At the rSCAN level, KAgCl2 in P-3m1 (on the lattice of RbAgCl2) shows a hole effective mass (harmonic mean over directions) of 1.706 m_0.

According to DFT-PBE, RhPt2Ni in P3m1, no. 156 has a cell volume per atom of 14.4 Å3/atom.

According to PBE+U, KFeSi3O8 in P-1 has a lattice constant a of 7.472 angstrom, a length of lattice vector b of 7.726 angstrom and a cell length c of 8.229 angstrom.

According to LAK, a two-dimensional crystal of BiAs5Se2Te7 (at the lattice parameters of BiSb5Se2Te7) (remark: doubtful) has an EA of 4.89 eV.